Task: estimate the r2SCAN result for niobium dioxide (P2₁/c, monoclinic).
Answer: elastic constant (C46) -25.7 GPa

Q: What does r2SCAN+U give for chromium(II) phosphate (P1̄, triclinic)?
A: The elastic constant (C44) is 41.3 GPa, the elastic constant (C55) is 36.5 GPa, the elastic constant (C66) is 78.9 GPa, the elastic constant (C14) is -10.9 GPa, the elastic constant (C15) is 29.9 GPa and the elastic constant (C16) is -32.1 GPa.

Q: What does r2SCAN give for Sc2PdAl3 (R-3m)?
A: The elastic constant (C11) is 201 GPa, the elastic constant (C12) is 58.7 GPa, the elastic constant (C13) is 61.1 GPa, the elastic constant (C33) is 226 GPa, the elastic constant (C44) is 68.1 GPa and the elastic constant (C14) is 2.7 GPa.

Task: estimate the r2SCAN+rVV10 result for AgSbTe (C2/m, monoclinic).
Answer: elastic constant (C44) 23.6 GPa, elastic constant (C55) 28.2 GPa, elastic constant (C66) 10.4 GPa, elastic constant (C15) 11.3 GPa, elastic constant (C25) -14.0 GPa and elastic constant (C35) 7.3 GPa

Q: What does r2SCAN+rVV10 give for C12H24N10O8Zn (P-1)?
A: The elastic constant (C11) is 42.6 GPa, the elastic constant (C12) is 20.5 GPa, the elastic constant (C13) is 18.7 GPa, the elastic constant (C22) is 30.3 GPa, the elastic constant (C23) is 16.2 GPa and the elastic constant (C33) is 61.0 GPa.

Task: estimate the r2SCAN result for Ag₃CrO₄Cl (P4/nmm, tetragonal).
Answer: elastic constant (C11) 88.1 GPa, elastic constant (C12) 57.3 GPa, elastic constant (C13) 57.7 GPa, elastic constant (C33) 81.1 GPa, elastic constant (C44) 6.7 GPa and elastic constant (C66) 6.4 GPa

Q: What does r2SCAN+rVV10 give for C₁₂H₁₀Eu₂O₁₆ (P1̄, triclinic)?
A: The elastic constant (C24) is 28.5 GPa, the elastic constant (C25) is -0.8 GPa, the elastic constant (C26) is 18.6 GPa, the elastic constant (C34) is -7.8 GPa, the elastic constant (C35) is -17.3 GPa and the elastic constant (C36) is 7.8 GPa.

Task: estimate the r2SCAN result for CaLa₂YRh (P4/mmm, tetragonal).
Answer: elastic constant (C11) 70.7 GPa, elastic constant (C12) 27.5 GPa, elastic constant (C13) 31.6 GPa, elastic constant (C33) 62.3 GPa, elastic constant (C44) 14.6 GPa and elastic constant (C66) 13.0 GPa

Q: What does r2SCAN give for TiMo3B4 (Amm2)?
A: The elastic constant (C11) is 577 GPa, the elastic constant (C12) is 178 GPa, the elastic constant (C13) is 166 GPa, the elastic constant (C22) is 517 GPa, the elastic constant (C23) is 186 GPa and the elastic constant (C33) is 550 GPa.

Q: What does r2SCAN give for BaGa₇ (C2/m, monoclinic) (remark: elastically unstable)?
A: The elastic constant (C44) is -1.0 GPa, the elastic constant (C55) is 21.7 GPa, the elastic constant (C66) is 15.1 GPa, the elastic constant (C15) is 12.3 GPa, the elastic constant (C25) is -2.6 GPa and the elastic constant (C35) is -3.7 GPa.

Task: estimate the r2SCAN result for Ca₃W₃N₅ (P1̄, triclinic).
Answer: elastic constant (C11) 185 GPa, elastic constant (C12) 73.3 GPa, elastic constant (C13) 77.5 GPa, elastic constant (C22) 196 GPa, elastic constant (C23) 89.3 GPa and elastic constant (C33) 191 GPa

Task: estimate the r2SCAN result for SrY₂Zn₆ (P6/mmm, hexagonal).
Answer: elastic constant (C11) 114 GPa, elastic constant (C12) 47.2 GPa, elastic constant (C13) 45.3 GPa, elastic constant (C33) 59.6 GPa and elastic constant (C44) 24.9 GPa

Q: What does r2SCAN+U give for nickel oxalate (P2₁/c, monoclinic)?
A: The elastic constant (C44) is 74.8 GPa, the elastic constant (C55) is 45.9 GPa, the elastic constant (C66) is 38.2 GPa, the elastic constant (C15) is 25.8 GPa, the elastic constant (C25) is 3.6 GPa and the elastic constant (C35) is 6.2 GPa.

Task: estimate the r2SCAN result for BaBiMgF7 (P21/c).
Answer: elastic constant (C11) 65.5 GPa, elastic constant (C12) 48.8 GPa, elastic constant (C13) 30.1 GPa, elastic constant (C22) 93.5 GPa, elastic constant (C23) 31.1 GPa and elastic constant (C33) 89.0 GPa

Task: estimate the r2SCAN result for Y₃PtZn₃Si₂ (P6̄2m, hexagonal).
Answer: elastic constant (C11) 143 GPa, elastic constant (C12) 38.6 GPa, elastic constant (C13) 90.5 GPa, elastic constant (C33) 152 GPa and elastic constant (C44) 81.4 GPa

Task: estimate the r2SCAN result for scandium dioxide (C2/m, monoclinic).
Answer: elastic constant (C11) 362 GPa, elastic constant (C12) 139 GPa, elastic constant (C13) 138 GPa, elastic constant (C22) 270 GPa, elastic constant (C23) 137 GPa and elastic constant (C33) 277 GPa

Task: estimate the r2SCAN+rVV10 result for niobium trisulfide (P2₁/c, monoclinic).
Answer: elastic constant (C11) 187 GPa, elastic constant (C12) 20.3 GPa, elastic constant (C13) 24.2 GPa, elastic constant (C22) 141 GPa, elastic constant (C23) 9.4 GPa and elastic constant (C33) 51.2 GPa

Q: What does r2SCAN+rVV10 give for C₁₆H₂₆Cl₄N₂O₈Pt (P1̄, triclinic)?
A: The elastic constant (C44) is 6.5 GPa, the elastic constant (C55) is 8.5 GPa, the elastic constant (C66) is 9.7 GPa, the elastic constant (C14) is 2.4 GPa, the elastic constant (C15) is -2.0 GPa and the elastic constant (C16) is 5.1 GPa.

Q: What does r2SCAN give for LaMg₁₁Rh (C2/m, monoclinic)?
A: The elastic constant (C11) is 80.0 GPa, the elastic constant (C12) is 29.3 GPa, the elastic constant (C13) is 22.9 GPa, the elastic constant (C22) is 74.2 GPa, the elastic constant (C23) is 39.1 GPa and the elastic constant (C33) is 79.3 GPa.

Task: estimate the r2SCAN result for LaFe₆Sn₆ (P6/mmm, hexagonal).
Answer: elastic constant (C11) 171 GPa, elastic constant (C12) 60.1 GPa, elastic constant (C13) 39.1 GPa, elastic constant (C33) 236 GPa and elastic constant (C44) 42.7 GPa

Task: estimate the r2SCAN result for Sr₂In₂Ge₃ (C2/m, monoclinic).
Answer: elastic constant (C44) 32.4 GPa, elastic constant (C55) 29.4 GPa, elastic constant (C66) 21.4 GPa, elastic constant (C15) -7.3 GPa, elastic constant (C25) 4.4 GPa and elastic constant (C35) -5.5 GPa

Q: What does r2SCAN+rVV10 give for Bi2InSe4Cl (C2/m)?
A: The elastic constant (C44) is 21.2 GPa, the elastic constant (C55) is 14.2 GPa, the elastic constant (C66) is 35.0 GPa, the elastic constant (C15) is 12.3 GPa, the elastic constant (C25) is 8.2 GPa and the elastic constant (C35) is 20.3 GPa.

Task: estimate the r2SCAN result for Ba₃CoN₂F (P4/mmm, tetragonal).
Answer: elastic constant (C11) 98.7 GPa, elastic constant (C12) 49.6 GPa, elastic constant (C13) 24.4 GPa, elastic constant (C33) 191 GPa, elastic constant (C44) 18.5 GPa and elastic constant (C66) 43.7 GPa

Task: estimate the r2SCAN result for La3ScMg2 (P4/mmm).
Answer: elastic constant (C11) 48.2 GPa, elastic constant (C12) 28.4 GPa, elastic constant (C13) 29.6 GPa, elastic constant (C33) 40.7 GPa, elastic constant (C44) 31.9 GPa and elastic constant (C66) 34.0 GPa